Formula  Space group  Case  Theory  Magnetic moment per atom [μB per atom]
Mn3PtNi2Sb3  P3m1  -3% biaxial strain in the (0001) plane  DFT-PBEsol  1.33
Fe3Tl3Ge2O7  P-1  -  PBE+U  0.00